Computed values

monoclinic HfO2 [P21/c], S on O's site next to Ti on Hf's site, charge -2, spin 1, on the O site with 3 Hf at a mean 2.08 Å, about C1 symmetry, nucleus: O with 3 Hf at 2.10 to 2.15 Å and 1 Ti at 2.22 Å, 2.22 Å from the atom with the most spin by PBEsol on HSE06 geometries (remark: the sign means little, as η is near 1) → quadrupole coupling eQVzz/h of ¹⁷O 0.15 MHz
monoclinic zirconia, osmium substitutional on zirconium (Os$_\text{Zr}$), charge -1, spin 1/2, about C1 symmetry, nucleus: O with 3 Zr at 2.09 to 2.15 Å, 2.74 Å from the atom with the most spin by r²SCAN on HSE06 geometries → quadrupole coupling eQVzz/h of ¹⁷O 1.25 MHz, net spin on the atom (in its Voronoi cell) 0.048 electrons
α-Al2O3 [R-3c], Pb on Al's site, charge 0, spin 1/2, about C3 symmetry, nucleus: O with 4 Al at 1.81 to 2.01 Å, 4.21 Å from the atom with the most spin, mean of 3 alike by PBEsol on HSE06 geometries (remark: the sign means little, as η is near 1) → quadrupole coupling eQVzz/h of ¹⁷O -2.07 MHz